DFT results

r²SCAN+SOC predicts that GeHfTi(001) surface in I4/mmm, No. 139 (7.4 Å thin film) has a work function of 3.26 eV.